First-principles data

| compound | space group | case | theory | calculated widest DOS gap near the Fermi level EF [eV] | calculated energy gap between occupied and unoccupied states [eV] |
|---|---|---|---|---|---|
| CdHg2ZnS4 | R3m, no. 160 | Al on the Zn site, 1/4 substitution | HSE06 | 1.029 | 0.000 |